Q: What does HSE06 ΔSCF on r2SCAN geometries give for the C_O-C_O associate in monoclinic hafnium dioxide in P2₁/c, no. 14 (charge -2, on the O site with 4 Hf at 2.14 to 2.25 Å and the O site with 3 Hf at 2.04 to 2.14 Å, atom: C with 1 C at 1.55 Å and 4 Hf at 2.11 to 2.25 Å, part of the defect) (remark: such values missed their lab check)?
A: The C 1s XPS chemical shift vs. interstitial C (q = +4) is -10.91 eV.

Q: What does HSE06 ΔSCF on r2SCAN+rVV10 geometries give for a C atom (bonded to 3 H and C; one of 2 alike) of intact adsorbed AlMe2(OiPr) on amorphous SiO₂ with 4.1 OH groups/nm² (adsorption density 0.69 nm⁻²) (remark: not checked against measurements; one small patch, and a learned potential made the glass; the surface is metastable, as it has a lower form; at best metastable, as a reacted form is lower)?
A: The C 1s binding energy shift relative to C bonded to 3 H and C in gas-phase AlMe2(OiPr) is 0.28 eV.

Task: estimate the r2SCAN ΔSCF on r2SCAN+rVV10 geometries result for a C atom (in C13H17HfO; bonded to 3 H and C; C-C 1.47 Å) of reacted Hf(MeCp)2Me(OMe) (split into C13H17HfO (on Ru) and CH3 (on Ru)) on pristine Ru(0001) (adsorption density 0.63 nm⁻²) (remark: not checked against measurements; other products may be lower).
Answer: core-level C 1s binding-energy shift (relative to C bonded to 3 H and C in gaseous Hf(MeCp)2Me(OMe), after adding the adsorbate-free surface's work function) -0.65 eV, initial-state part of the C 1s shift (relative to C bonded to 3 H and C in gaseous Hf(MeCp)2Me(OMe), after adding the adsorbate-free surface's work function) 2.00 eV and final-state (screening) part of the C 1s shift (relative to C bonded to 3 H and C in gaseous Hf(MeCp)2Me(OMe), after adding the adsorbate-free surface's work function) -2.65 eV

Task: estimate the r2SCAN ΔSCF on r2SCAN+rVV10 geometries result for a C atom (bonded to 3 H and N; one of 2 alike) of intact adsorbed SiMe3(NMe2) on pristine TiN (100) facet (adsorption density 0.86 nm⁻²) (remark: not checked against measurements; the hole is probably overscreened in this small cell).
Answer: shift in carbon 1s binding energy, after adding the work function of the surface without adsorbate, from that of C bonded to 3 H and one N in N,N-dimethyltrimethylsilylamine vapour -1.36 eV and core-hole screening contribution to the C 1s BE shift with respect to C bonded to 3 H and one N in the free Me3SiNMe2 molecule, with the pre-adsorption work function added -2.20 eV

Q: What does r2SCAN ΔSCF on r2SCAN+rVV10 geometries give for a C atom (bonded to 2 O and C) of intact adsorbed CF3COOH on p(2×1)-O/Mo(110) (0.5 ML, threefold hollow) (adsorption density 0.89 nm⁻²) (remark: not checked against measurements; at best metastable, as a reacted form is lower)?
A: The work-function-corrected C 1s BE shift (adsorbate-free surface Φ added) relative to C bonded to 2 O and C in gas-phase CF₃COOH is -3.72 eV, the initial-state C 1s CLS vs C bonded to 2 O and C in CF₃COOH(g), with the adsorbate-free surface work function Φ added is 1.28 eV and the final-state effect on the carbon 1s core-level shift from carbon bonded to 2 O and another C in an isolated CF₃COOH molecule after vacuum-level alignment with the adsorbate-free surface's work function is -5.00 eV.

Q: What does HSE06 ΔSCF on r2SCAN+rVV10 geometries give for a C atom (bonded to H, O and 2 C; one of 4 alike) of intact adsorbed Ti(OiPr)4 on β-Si₃N₄ (0001) with surface densities of 6.0 nm⁻² for NH₂ and 6.0 nm⁻² for NH (adsorption density 0.67 nm⁻²) (remark: not checked against measurements)?
A: The core-level C 1s binding-energy shift (relative to C bonded to H, O and 2 C in gaseous Ti(OiPr)4) is -1.21 eV.

Q: What does RPBE ΔSCF on r2SCAN+rVV10 geometries give for a C atom (bonded to O, and to Ru of the surface) of intact adsorbed CO on bare RuAl(110) (coverage 1.00 per nm²) (remark: not checked against measurements)?
A: The C 1s CLS vs. O-bonded C in gas-phase CO (WF of the adsorbate-free surface added) is -6.04 eV.

Task: estimate the PBEsol ΔSCF on r2SCAN+rVV10 geometries result for a C atom (bonded to H and 2 C; one of 3 alike) of intact adsorbed pyridine on pristine Si₀.₅Ge₀.₅(100) with buckled dimers in a p(2×2) arrangement (adsorption density 0.82 nm⁻²) (remark: not checked against measurements; one random arrangement of the alloy; less sure, as electrons probably drifted into a level that the hole pulls down).
Answer: core-level C 1s binding-energy shift (relative to C bonded to H and 2 C in gaseous pyridine, 1.39 and 1.39 Å from its heavy neighbours) -0.46 eV

Task: estimate the HSE06 ΔSCF result for a C atom (bonded to 1 C at 1.69 Å and 4 Si at 1.78 to 1.88 Å; 1.7 Å from the defect's centre; 1.7 Å into the 4H-SiC from the interface at the Si face (0001) of 4H-SiC) at a C dangling bond (backed by three Si, a C adatom over a second-layer C) (charge +1; at the interface at the Si face (0001) of 4H-SiC) in a stack of SiO2 on the polar faces of 4H-SiC (model 2) (remark: atoms' shifts narrowly missed their lab check; one small model of the interface).
Answer: C 1s binding energy shift with respect to the average in the interior of defect-free 4H-SiC 0.83 eV

Q: What does r2SCAN ΔSCF on r2SCAN+rVV10 geometries give for a C atom (bonded to 2 O and C, and to Rh of the surface) of intact adsorbed CF3COOH on pristine Rh(111) (adsorption density 1.01 nm⁻²) (remark: not checked against measurements)?
A: The work-function-corrected C 1s BE shift (adsorbate-free surface Φ added) relative to C bonded to 2 O and C in gas-phase CF₃COOH is -4.92 eV, the initial-state C 1s CLS vs C bonded to 2 O and C in CF₃COOH(g), with the adsorbate-free surface work function Φ added is -0.80 eV and the final-state effect on the carbon 1s core-level shift from carbon bonded to 2 O and another C in an isolated CF₃COOH molecule after vacuum-level alignment with the adsorbate-free surface's work function is -4.12 eV.

Q: What does r2SCAN ΔSCF on r2SCAN+rVV10 geometries give for a C atom (in C2F3O2; bonded to 3 F and C) of the adsorbed product of the step OH* + CF3COOH → O2CCF3* + H2O on surface-hydroxylated (0001) α-Al₂O₃ (areal density of bridging OH = 15.3 nm⁻²) (adsorption density 0.73 nm⁻²) (remark: not checked against measurements; the product may have lower forms)?
A: The C 1s binding energy shift relative to C bonded to 3 F and C in gas-phase CF₃COOH is -2.30 eV, the initial-state C 1s CLS vs. C with 3 F and one C as nearest neighbors in CF₃COOH vapor is -1.13 eV and the ΔBE_final-state(C 1s) vs. C bonded to 3 F and C in CF₃COOH(g) is -1.17 eV.

Q: What does r2SCAN ΔSCF on r2SCAN+rVV10 geometries give for a C atom (in C6H15NSi; bonded to 3 H and C; one of 3 alike) of reacted SiH3(NiPr2) (split into C6H16NSi (on W) and H (on W)) on pristine W(110) (adsorption density 0.88 nm⁻²) (remark: not checked against measurements; other products may be lower; the hole is probably overscreened in this small cell; a charge-transfer final state, so the main line may lie higher)?
A: The work-function-corrected C 1s BE shift (adsorbate-free surface Φ added) relative to C bonded to 3 H and C in gas-phase SiH₃(NiPr₂) is -0.24 eV and the final-state effect on the carbon 1s core-level shift from carbon bonded to 3 H and another C in an isolated SiH₃(NiPr₂) molecule after vacuum-level alignment with the adsorbate-free surface's work function is -1.55 eV.

Task: estimate the PBEsol ΔSCF on r2SCAN geometries result for B on Si's site next to interstitial O in 4H-SiC in P63mc (4H polytype, charge -1, on the Si site with 4 C at 1.89 to 1.90 Å, atom: C with 1 O at 1.42 Å and 3 Si at 1.85 to 1.86 Å, 1.4 Å from the defect) (remark: such values missed their lab check).
Answer: C 1s core-level shift relative to the same site in the perfect crystal 0.55 eV and C 1s XPS chemical shift vs. the mean of all carbon sites in the defect-free crystal 0.57 eV

Q: What does r2SCAN ΔSCF on r2SCAN+rVV10 geometries give for a C atom (bonded to O and Mo; C-O 1.14 Å, C-Mo 2.07 Å; one of 3 alike) of intact adsorbed Mo(CO)6 on bare Si(100), with buckled dimers (p(2×2)) (coverage 0.85 per nm²) (remark: not checked against measurements; at best metastable, as a reacted form is lower; less sure, as electrons probably drifted into a level that the hole pulls down)?
A: The core-level C 1s binding-energy shift (relative to C bonded to O and Mo in gaseous hexacarbonylmolybdenum) is -1.25 eV and the final-state (screening) part of the C 1s shift (relative to C bonded to O and Mo in gaseous hexacarbonylmolybdenum) is -1.38 eV.

Task: estimate the PBEsol ΔSCF on r2SCAN+rVV10 geometries result for a C atom (in C2H5; bonded to 3 H and C; one of 2 alike) of reacted GaEt3 (split into C2H5Ga (on Ni) and 2 × C2H5 (on Si)) on bare Pnma-NiSi(010) (shortest cell edge along b) (adsorption density 0.89 nm⁻²) (remark: not checked against measurements; the thin slab distorts; the surface is metastable, as it has a lower form; other products may be lower).
Answer: ΔBE (C 1s, adsorbate-free surface WF added) vs. C bonded to 3 H and C in TEGa gas -1.23 eV

Task: estimate the PBEsol ΔSCF on r2SCAN+rVV10 geometries result for a C atom (bonded to 3 H and C; one of 2 alike) of intact adsorbed acetone on pristine Ir(111) (adsorption density 0.98 nm⁻²) (remark: not checked against measurements).
Answer: core-level C 1s binding-energy shift (relative to C bonded to 3 H and C in gaseous acetone, after adding the adsorbate-free surface's work function) -0.87 eV